Simulation summary

Formula	Space group	System	Functional	Remark	Result
ZrF₄ in the amorphous phase	-	reaction ZrBr2* + F* + HBr(g) → ZrBr3* + HF(g) at a top Zr atom (originally bonded to 6 F), in-plane supercell area: 1.39 nm2	RPBE//r²SCAN+rVV10	not checked against measurements; a state may be metastable; one site of one small amorphous model	reaction energy for uptake of the ligand 0.94 eV
substitutional N on the O site near the interface of Al₂O₃ on Al₀.₂₅Ga₀.₇₅N(0001)	-	2.8 Å into amorphous Al₂O₃ from interface 1 (Ga face, (0001), of Al₀.₂₅Ga₀.₇₅N), site bonded to 4 Al	HSE	one site in one model	total spin moment in charge state -1 0.00 Bohr magnetons; distance from the N atom to its nearest bonded neighbor, Al, in the -1 charge state 1.818 angstrom; q_IAO(N), charge state -1 -1.15 e
symmetric Σ7 (321)[1̄11] tilt grain boundary in NiAl (CsCl structure) decorated with Mn on Al sites	-	solute concentration per unit boundary area: 3.26 nm⁻²	LDA	-	magnetic moment of the Mn impurity 3.33 Bohr magnetons
a-InGaO (In:Ga = 2:1)	-	In atom (with a share of the trapped electrons; neighbours O at 2.16, 2.25, 2.25 and 2.27 Å; nearest metal In at 2.86 Å; 1.89 Å from the defect) at an O vacancy holding one H (charge -1; as H on metal; the missing O was bonded to 3 In and 1 Ga; nearest metals In at 1.9 Å, Ga at 2.1 Å, In at 2.1 Å, In at 2.6 Å and In at 3.3 Å)	r²SCAN	not checked against measurements; a learned potential made the glass; the structure isn't a minimum in HSE06; it may ionize in a larger cell; metals trap two of the electrons, and in HSE06 such forms are almost never as stable as charge +1; without the cell's charged background, about 0.2 eV higher per unit of positive charge; with the core hole its sign may differ	initial-state In 1s core-level binding energy shift relative to the In average in the defect-free film 0.43 eV; initial-state chemical shift of the In 1s XPS binding energy from the same atom's defect-free value -0.06 eV
HfO₂ with the monoclinic P21/c structure and dual cation substitution by Ca (3.12%) and Mo (3.12%)	-	unstressed, disorder represented by a single Hf₃₀CaMoO₆₄ quasirandom cell	HSE	not checked against measurements	mean high-frequency relative permittivity 4.33
Si-Ge bond breaking by OH⁻(aq) in SiGe modeled as a SiH₂(GeH₃)-GeH₃ cluster	-	no further explicit waters, etchant at 1 mol/L, an alternative to the lowest path found, direct path with no adduct	PBE0-D3(BJ)/SMD//B3LYP-D4	this method missed its lab check; with so few waters the barrier may be far off; ωB97M-V's barriers for Ge and SiGe are far above those from measured etch rates	activation free energy at 25 °C (largest rise from the reactants or any earlier minimum) 35.0 kJ mol⁻¹
gaseous MoCl(CO)	-	name: carbonylchloromolybdenum	binary-encounter-Bethe (BEB) theory on G0W0 levels//ωB97X-D3(BJ)	not checked against measurements	σ_ion (total, electron impact, 70 eV) 12.6 Å²; σ_ion (total, electron impact, 100 eV) 12.2 Å²; σ_ion (total, electron impact, 200 eV) 9.66 Å²; σ_ion (total, electron impact, 500 eV) 5.69 Å²; σ_ion (total, electron impact, 1000 eV) 3.46 Å²
monoclinic HfO₂	-	titanium dopant on a hafnium site neighboring a carbon dopant on an oxygen site, O site (3 × Hf, 2.04–2.14 Å), q = +2	r²SCAN	-	Q_Hf (Bader, single atom at r = 2.9 Å from the defect centre) 2.59 e; Q_O (Bader, single atom at r = 3.1 Å from the defect centre) -1.30 e; Q_O (Bader, single atom at r = 3.2 Å from the defect centre) -1.33 e; Q_Hf (Bader, single atom at r = 3.2 Å from the defect centre) 2.64 e; Q_O (Bader, single atom at r = 3.3 Å from the defect centre) -1.33 e; Q_Hf (Bader, single atom at r = 3.4 Å from the defect centre) 2.67 e
amorphous In-Ga-Zn oxide (In:Ga:Zn = 3:1:2)	-	In atom (bonded to 6 O; 3.50 Å from the defect) at interstitial H (charge -1; as a hydroxyl; nearest metals Ga at 2.4 Å, Ga at 2.5 Å, In at 2.6 Å, In at 2.7 Å and Zn at 3.2 Å)	LAK on r²SCAN geometries	such values missed their lab check, which had only other elements; a learned potential made the glass; it may ionize in a larger cell; metals trap two of the electrons, and in HSE06 such forms are almost never as stable as charge +1	QCC C_Q for In-115 -285 MHz
monoclinic Ga₂O₃	-	zinc dopant on a gallium site neighboring a sulfur dopant on an oxygen site, charge 0, spin 1/2, on the Ga site with 4 O at a mean 1.84 Å and the O site with 3 Ga at a mean 1.91 Å, about Cs symmetry, nucleus: Ga with 5 O at 1.94 to 2.12 Å and 1 S at 2.32 Å, 2.32 Å from the atom with the most spin, mean of 2 alike	HSE	this charge is never the stable one; the sign means little, as η is near 1	nuclear quadrupole coupling constant (NQCC) of gallium-69 -9.40 MHz; EFG asymmetry (V_xx − V_yy)/V_zz 0.98
bare r-TiO₂(110) (rutile phase)	-	surface Ti atom (bonded to 5 O, and to S of the adsorbate; 1.0 Å below the adsorbate-free surface's top heavy atom) beside the adsorbed product of the step H2S → SH* + H* (H2S dissociates at a bond to H), surface coverage 0.87 nm⁻²	HSE06 ΔSCF on r²SCAN+rVV10 geometries	its lab check passed, but had no case like this; its calibration, in a metal, may not carry over; the product may have lower forms; less sure for a transition metal in a compound	binding energy E_b of the titanium 2p3/2 level with respect to the vacuum level of the surface without adsorbates (calibrated to one measured line) 463.85 eV
Re grain boundary diffusion along the Σ9 (221)[11̄0] symmetric tilt boundary in fcc Ir	-	-	RPBE	the same calculation in r2SCAN missed its lab check	ΔE_sub of Re relative to the most stable Re state there 0.00 eV; relative energy of the substitutional Re–vacancy pair on Ir sites, referenced to the most stable Re state there 1.29 eV; Re interstitial(cy) energy relative to the Re ground-state configuration there 2.58 eV
M-phase (P21/c) Hf₀.₅Zr₀.₅O₂ (1̄11) film with 6 layers of metal ions and vacuum on both sides	-	alternating Hf and Zr planes, bare slab, 1 Be replacing Hf plus 1 O vacancy per 44 Å² in-plane cell, dopants one cation layer below the surface	PBEsol on r²SCAN+rVV10 geometries	the same calculation in r2SCAN+rVV10 missed its lab check; includes a move of the O vacancy to the surface	segregation energy of Be from the film's middle, negative if favorable -0.575 eV per Be
BN	-	PKA on the B sublattice, hexagonal BN structure, bonded to 3 N, 192-atom cell at 0 K, at r2SCAN+rVV10's lattice, kicked about 3° off [0001], 88° from pointing at a bonded neighbour, on a line that passes 0.2 Å from the N atom 3.2 Å ahead, one trajectory after a recoil of 39.1 eV	HSE06 on r²SCAN geometries	not checked against measurements	maximum potential energy along the trajectory relative to the perfect crystal 30.41 eV
bimolecular gas-phase exchange TaH₂Br₃ + SiH₄ → TaH₃Br₂ + SiH₃Br	-	-	PBE0-D3(BJ)//ωB97X-D3(BJ)	not checked against measurements	enthalpy change of the reaction at 298 K 72.3 kJ mol⁻¹
amorphous oxide with a metal composition of In:Ga:Zn = 5:1:3	-	O atom (bonded to 4 In; 2.88 Å from the defect) at an O vacancy holding one H (charge +1; as H on metal; the missing O was bonded to 4 In; nearest metals In at 2.0 Å, In at 2.0 Å, In at 2.3 Å, In at 3.6 Å and In at 3.6 Å)	LAK on r²SCAN geometries	such values missed their lab check; a learned potential made the glass	electric quadrupole coupling constant C_Q of the O-17 nucleus 3.29 MHz
glassy GeSe	-	reaction Ge-Se + HF → Ge-F + H-Se of one molecule with one Ge-Se bond, search over bonds of this kind, lowest result	PBE0-D3(BJ) on r²SCAN+rVV10 geometries	the same calculation in r2SCAN+rVV10 missed its lab check on reaction energies; a learned potential made the glass	reaction energy ΔE referenced to the isolated molecule and the bare glass, negative if favorable -0.08 eV
Ru(C₆H₆)(chd)* to Ru(cyclo[CCHCHCHCHCH])(chd)* + H* conversion on the (0001) surface of ruthenium precovered with 7.5 CO per nm²	-	1.59 nm² cell, chd: 1,3-cyclohexadiene	harmonic transition-state theory on optB88-vdW//rev-vdW-DF2	the same calculation in rev-vdW-DF2 missed its lab check on clean surfaces' barriers; an adsorbate's ring lies on the surface, and has nearly left its metal	common logarithm of the rate constant of the back reaction in s⁻¹ per site, at 300 °C and unit coverages -6.9
intermediate in the aqueous oxidation of the Ge-H bond of Ge(SiH3)2(OH)-H (a cluster model of SiGe) by H2O2	-	3 further explicit waters, etchant at 1 mol/L, multistep oxidation; at this point: adduct	ωB97M-V/SMD//B3LYP-D4	-	Wiberg index of the scissile Ge–H bond to the leaving group 0.92; intrinsic atomic orbital (IAO) charge on the Ge center 0.48 e; intrinsic atomic orbital (IAO) charge of the departing hydrogen -0.10 e
cubic HfN	Fm3̄m, cubic	Ge dissolved, Δμ_i ≤ 0 and vacancy E_f ≥ 0 as the only bounds on the rich limits, no limits from other compounds	RPBE on r²SCAN geometries	not checked against measurements	equilibrium E_a for interstitial diffusion from the ground-state site, Hf-rich 8.29 eV; equilibrium E_a for interstitial diffusion from the ground-state site, N-rich 7.67 eV
aqueous conversion of [Cu(C5H10NO2S)(H2O)2] (distorted tetrahedral, singlet, ligand bound by 1 amine N and 1 thioether S) to [Cu(C5H10NO2S)(H2O)] (tetrahedral, singlet, ligand bound by 1 amine N, 1 carboxyl O and 1 thioether S)	-	balanced by liquid water; ligand, in any protonation state: L-methioninate	PBE0-D3(BJ)/SMD//B3LYP-D4 with no outer waters	not checked against measurements	standard Gibbs free energy change at 25 °C -6.8 kJ mol⁻¹
β-Si₃N₄	P6₃/m, hexagonal	carbon dopant on a silicon site, total magnetization (μB): 1 for q = -1, 0 for q = -2	HISS	one charge is never the lowest (negative U); such values missed their lab check	luminescence band width at 0 K for capture of a hole by the defect with charge -2 0.90 eV
GaN	-	vacancy on the gallium sublattice neighboring a cadmium dopant on a gallium site, total magnetization (μB): 2 for q = 0, 3 for q = -1, metastable minimum for q = 0	DD-r²SCAN	the same atoms are lower as another defect; may be a broken-symmetry spin state; the spin is unsure; such values missed their lab check	luminescence band width at 0 K for capture of a hole by the defect with charge -1 0.40 eV
Ru diffusion along the coincident-site Cu(111)/TaN(0001) heterointerface (N-terminated, WC-type TaN)	-	4:3 coincidence cell, rotation angle 30°, TaN strained by -0.6% and -0.6%	GGA-PBEsol	the same calculation in r2SCAN missed its lab check; an idealized interface	migration barrier of the Ru_Cu–V_Cu complex in the [1̄01] direction 1.49 eV; migration barrier of the Ru_Cu–V_Cu complex in the [12̄1] direction 1.49 eV
HI adsorbed on Ni-terminated δ-Ni2Si(100) (axes b < a < c) precovered with 6.7 I per nm²	-	1.05 nm² cell	r²SCAN+rVV10//rev-vdW-DF2	the same calculation in rev-vdW-DF2 missed its lab check on clean surfaces	adsorption energy E_ads (negative = bound) -0.44 eV; adsorption energy relative to that on the clean surface (positive = destabilized) 0.44 eV
In-Y co-doped wurtzite AlN with 4.17% In and 4.17% Y on the cation sites	-	zero stress, single Al₄₄In₂Y₂N₄₈ SQS, homogeneous polarization switching via the nonpolar h-BN-like phase	GGA-PBEsol	not checked against measurements	polarization reversal barrier 204.6 meV per formula unit; reaction energy of polarization switching, E_final − E_initial, without dopant rearrangement 2.3 meV per formula unit; P_sp (half the switching charge along c) 128.9 μC/cm²
amorphous oxide with a metal composition of In:Ga:Zn = 1:3:6	-	O atom (bonded to 2 Ga and 1 Zn; 3.04 Å from the defect) (the higher in coupling of 2 such) at an O vacancy (charge 0; the missing O was bonded to 1 Ga and 3 Zn; nearest metals Zn at 1.5 Å, Ga at 1.6 Å, Zn at 2.0 Å, Zn at 2.7 Å and Zn at 3.5 Å)	LAK on r²SCAN geometries	such values missed their lab check; a learned potential made the glass	electric quadrupole coupling constant C_Q of the O-17 nucleus 5.82 MHz
the third transition state in the aqueous cleavage of the Ge-N bond of GeF3-NHGe(OH)3 (a cluster model of the oxidised surface of a nitride of Ge) by HF2⁻	-	3 further explicit waters, etchant at 1 mol/L, associative path; at this point: 2 H transfers	ωB97M-V/SMD//B3LYP-D4	-	Wiberg index of the scissile Ge–N bond to the leaving group 0.66; intrinsic atomic orbital (IAO) charge on the Ge center 1.82 e; intrinsic atomic orbital (IAO) charge of the departing nitrogen -1.00 e
adsorbate-free Co (0001) facet	-	surface Co atom (bonded to 9 Co, and to N of the adsorbate; 0.2 Å above the adsorbate-free surface's top heavy atom) beside intact adsorbed BuNH2, surface coverage 1.19 nm⁻²	PBEsol ΔSCF on r²SCAN+rVV10 geometries	its lab check passed, but had no case like this; its calibration, in a metal, may not carry over; about the mean of a spin-split line	Co 2p3/2 core-level binding energy (CLBE, Fermi-level reference, aligned to one measured peak) 778.25 eV
a Ga vacancy near the interface of Al2SiO5 on GaN(0001)	-	6.1 Å into the GaN from interface 1, the Ga face, (0001), of GaN against Al2SiO5, at a site bonded to 4 N	TASK	one site in one model; one charge is only metastable; the defect moves or rebonds away from this site; not converged with the cell's size; an unsure charge correction; the same calculation in HSE06 missed its lab check	defect transition level (+4/+3) above E_V of GaN -0.49 eV
cubic In₂O₃	-	interstitial sodium, q = +1, defect density 1×10²⁰ cm⁻³, without phonon-carrier scattering	HSE06 (partly with r²SCAN force constants) + T-matrix and Boltzmann transport	the same calculation in r2SCAN missed its lab check on dopants that give free carriers; the defect's scattering is probably a little low	average phonon-defect scattering rate at 0.5 THz due to force-constant changes only 0.014 ns⁻¹; average phonon-defect scattering rate at 1 THz due to force-constant changes only 0.26 ns⁻¹; average phonon-defect scattering rate at 1.5 THz due to force-constant changes only 1.7 ns⁻¹; average phonon-defect scattering rate at 2 THz due to force-constant changes only 6.8 ns⁻¹; average phonon-defect scattering rate at 3 THz due to force-constant changes only 56 ns⁻¹; average phonon-defect scattering rate at 4 THz due to force-constant changes only 71 ns⁻¹
CH₃CCHCCH₂ on Al-terminated RuAl(100) with 7.4 preadsorbed Al atoms per nm²	-	periodic surface cell of 1.07 square nanometres	rev-vdW-DF2	this method missed its lab check on clean surfaces	E_f (vs. CH₄(g), H₂(g)) 4.71 eV; adsorption energy relative to that on the clean surface (positive = destabilized) -0.39 eV